* gaseous Ti(GeH3)(NMe2)3, name: tris(dimethylamido)(germyl)titanium: PBE0-D3(BJ)//ωB97X-D3(BJ) (remark: not checked against measurements) IP_vert 7.78 eV, ionization energy (adiabatic) 7.14 eV, vertical electron affinity EA_v -0.13 eV, EA_ad 0.87 eV, anion vertical electron detachment energy (VEDE) 1.44 eV
* Al-Ir compound Al3Ir [P63/mmc, No. 194], free-standing (0001) slab, 1.16 nm thick,, 9 atomic layers, both faces Al-terminated and cut 1.32 Å above the next Al/Ir layer, 300 K, current along [11-20]: DFT-r2SCAN (remark: not checked against measurements; magnetic here, unlike the bulk, perhaps spuriously) conductance per unit width in the ballistic limit 5.83 G₀/nm, area-normalized ballistic conductance 0.389 ×10¹⁵ S/m², per-area ballistic conductance ratio (G/A)/(G/A)_bulk 1.66, σ/σ_bulk (same constant τ) 2.06, majority-spin ballistic conductance fraction G_maj/(G_maj + G_min) 67 %
* Ru(10-10) with 1.1 Cl per nm² on its terrace, etch step *RuOCl + *Cl → RuOCl2(g) (the Ru is an adatom, and takes Cl from the terrace), 0.92 nm² cell: RPBE//r²SCAN+rVV10 (remark: not checked against measurements; its electronic state is in doubt; r2SCAN+rVV10's magnetism here may be an artefact; the open-shell product is less sure) ΔE_rxn including desorption of the products 5.25 eV, E_des(product) 4.83 eV
* amorphous In-Ga-Zn oxide (In:Ga:Zn = 3:2:1), In atom (bonded to 5 O at 2.07 to 2.30 Å) (the 2nd highest in coupling of 3 such), defect-free, quenched sample 3: LAK on r²SCAN geometries (remark: such values missed their lab check, which had only other elements; a learned potential made the glass) ¹¹⁵In NMR quadrupolar coupling parameter C_Q -165 MHz
* amorphous In-Zn-O with In:Zn = 1:3, O atom (bonded to 1 In and 3 Zn; to 2 In and 2 Zn without the defect; 2.64 Å from the defect) at an O vacancy (charge 0; the missing O was bonded to 4 Zn; nearest metals Zn at 1.2 Å, Zn at 1.5 Å, Zn at 2.6 Å, Zn at 3.0 Å and Zn at 3.0 Å): DFT-r2SCAN (remark: such values missed their lab check; a learned potential made the glass; it may ionize in a larger cell; includes a lasting rearrangement of the glass) C_Q(¹⁷O) -2.12 MHz, asymmetry η_Q of the quadrupole coupling tensor 0.17
* AlN (aluminum nitride), point defect Ir_{Al}, charge -1, spin 3/2, about C3v symmetry: DD-PBE0 on HSE06 geometries total aluminum spin population 0.23 electrons, total iridium spin population 1.94 electrons, total nitrogen spin population 0.82 electrons
* amorphous In-Ga-O with In:Ga = 1:2, 24 In atoms, defect-free, quenched sample 7: r²SCAN with semicore states (remark: such values missed their lab check, which had only other elements; a learned potential made the glass) absolute indium-115 quadrupolar coupling C_Q averaged over all indium atoms 259 MHz, mean abs(C_Q) of ¹¹⁵In (9 sites, In–O CN = 5) 259 MHz, mean abs(C_Q) of ¹¹⁵In (13 sites, In–O CN = 6) 255 MHz
* zinc-blende GaAs [F-43m], Mo on Ga's site, in its lowest form at each charge: DFT-r2SCAN (remark: the spin is unsure) lowest principal value of the force dipole tensor at defect charge q = 0 (positive when it dilates the crystal) 1.0 eV, intermediate eigenvalue of the elastic dipole tensor in charge state 0 (positive for lattice expansion) 1.0 eV, highest principal component of the elastic dipole tensor, P_max (charge state 0, positive for expansion of the host) 2.2 eV
* subsurface O interstitial in Si/Ti-terminated C54-TiSi2(131), axes a < b < c, the most weakly bound atom of an adsorbed layer of 5.4 O atoms/nm² (4 per cell), with the others left on the surface, most stable site up to 2.15 Å deep: rev-vdW-DF2 (remark: metastable, as a structure with another adatom moved lies lower) max. host atom displacement (combined effect of all O in the cell) 0.88 Å, substrate deformation energy per supercell caused by all its O atoms 1.70 eV
* 2H-MoS2, point defect O_{S}, 2H polytype, at the measured lattice, charge 0, C3v symmetry, local vibrational mode: the highest of 3: DFT-PBEsol wave number within the harmonic approximation 542 cm^-1
* Si, C_{Si}-S_{Si} associate, net spin 1 μB at charge +1 and 0 μB at charge 0: DFT-HSE06 (remark: such energies were too low in their lab check) vertical emission energy for radiative electron capture at charge state +1 0.61 eV, vertical absorption energy for exciting an electron from the defect at charge 0 to the conduction band 0.83 eV, vertical emission energy for recombination of a valence band hole with the defect in charge state 0 0.31 eV, vertical photoionization energy for hole emission from charge state +1 0.53 eV
* (0001) face of wurtzite-structure ZnO after hydroxylation, carrying 5.6 OH bridges per nm², F atom (bonded to B, and to Zn of the surface; one of 2 alike) of intact adsorbed BF3, coverage 0.92 per nm²: PBEsol ΔSCF on r²SCAN+rVV10 geometries (remark: its lab check passed, but had no case like this; the slab has an unscreened polarization field; the slab's own field lowers the top's lines by roughly 0.2 eV against the substrate's; a bond of the surface opens) F 1s core ionization energy (relative to the vacuum level of the surface with no adsorbate, calibrated using one experimental peak) 689.28 eV